Computed values

formula; system; theory; remark; result
BP (F-43m) at 6.25% S occupancy of the P site (2.7×10²¹ S atoms per cm³); periodic neutral impurities, r2SCAN lattice of the undoped host; r²SCAN; the same calculation in HSE06 missed its lab check; SOC-induced change in the optical effective mass (undoped host, rigid-band approximation, same electron concentration) 0.0 %
zinc-blende SiC (3C, F-43m) with 3.12% Se substitution on the Si sublattice (1.5×10²¹ dopants/cm³); periodic impurity array (q = 0), undoped r2SCAN latt. params., site sym. -43m; r²SCAN; "the same calculation in HSE06 missed its lab check; another form is close in energy, and other methods may prefer it"; SOC-induced change in the optical effective mass (undoped host, rigid-band approximation, same electron concentration) 0.0 %
GaP (F-43m) with Be on 6.25% of the Ga sites (1.5×10²¹ cm⁻³); periodic array of neutral dopants, at the undoped r2SCAN lattice; r²SCAN; the same calculation in HSE06 missed its lab check; change in conductivity effective mass on including SOC (pristine host, rigid-band model, same hole density) 3 %
AlP (F-43m) with S on 1.56% of the P sites (3.8×10²⁰ cm⁻³); periodic array of neutral dopants, at the undoped r2SCAN lattice; r²SCAN; the same calculation in HSE06 missed its lab check; SOC-induced change in the optical effective mass (undoped host, rigid-band approximation, same electron concentration) 0.0 %
Zn2SnO4 (P4122), with 12.5% of Zn replaced by In (3.1 × 10^21 cm^-3); periodic dopant array (neutral), site among 4 O, lattice not relaxed for doping (undoped r2SCAN), site symmetry 2; r²SCAN; "the same calculation in HSE06 missed its lab check; another form is close in energy, and other methods may prefer it"; SOC-induced change in the optical effective mass (undoped host, rigid-band approximation, same electron concentration) 0.0 %
ZnTe (F-43m) at 6.25% Sb occupancy of the Te site (1.1×10²¹ Sb atoms per cm³); periodic dopants (q = 0), undoped r2SCAN+rVV10 cell; r²SCAN; the same calculation in HSE06 missed its lab check; change in conductivity effective mass on including SOC (pristine host, rigid-band model, same hole density) 21 %
GaAlAs2:Be (P-4m2, [Be] = 6.8×10²⁰ cm⁻³, 6.25% of Ga sites); ordered alloy, neutral dopants in a periodic supercell, undoped r2SCAN lattice parameters; r²SCAN; the same calculation in HSE06 missed its lab check; change in conductivity effective mass on including SOC (pristine host, rigid-band model, same hole density) 23 %
BAs (F-43m) at 6.25% Mg occupancy of the B site (2.3×10²¹ Mg atoms per cm³); periodic neutral impurities, r2SCAN lattice of the undoped host; r²SCAN; the same calculation in HSE06 missed its lab check; change in conductivity effective mass on including SOC (pristine host, rigid-band model, same hole density) 6 %